DFT results

an extra Ir atom in amorphous ZrO2, Fermi level at mid-gap by DD-PBE0 on r2SCAN geometries (remark: not checked against measurements; a learned potential made the glass) → charge state with the lowest formation energy 3 e
Ga3AlP4 (P-43m), interstitial F, an ordered alloy by r2SCAN with HSE06 band edges (remark: a lower state may be missing) → (-1/+1) level relative to the valence band maximum 0.43 eV, (-1/+1) level's depth below the conduction band minimum 1.85 eV
amorphous indium zinc oxide with an atomic In:Zn ratio of 5:1, O atom (bonded to 4 In; to 3 In without the defect; 2.73 Å from the defect) at an O vacancy holding one H (charge -1; as H on metal; the missing O was bonded to 4 In; nearest metals In at 1.7 Å, In at 2.4 Å, In at 2.4 Å, In at 2.8 Å and Zn at 3.4 Å) by LAK on r2SCAN geometries (remark: such values missed their lab check; a learned potential made the glass; metals trap two of the electrons, and in HSE06 such forms are almost never as stable as charge +1) → ¹⁷O C_Q -1.92 MHz
pristine copper (111) substrate, F atom (bonded to Ta; F-Ta 1.88 Å; one of 4 alike) of intact adsorbed TaF5, areal coverage of 1.14 per square nanometer by PBEsol ΔSCF on r2SCAN+rVV10 geometries (remark: not checked against measurements) → ΔEB(F 1s) + Φ(adsorbate-free surface), relative to the average over 5 F bonded to Ta in gaseous TaF5 -3.39 eV